Calculations on substitutional Cl on the C site (site 5 of 5) in monoclinic Al4HfZrC5 (No. 8) (on 1 of 15 sublattice sites) with rev-vdW-DF2 yield a density of states within about 0.4 eV of the Fermi level of 0.110 states/eV per atom.
Calculations on substitutional Be on the Al site in chalcopyrite CuAlSe2 (on 1 of 8 sublattice sites) with PET-MAD-S 1.6 (machine-learned potential) yield a substitution energy of 0.53 eV.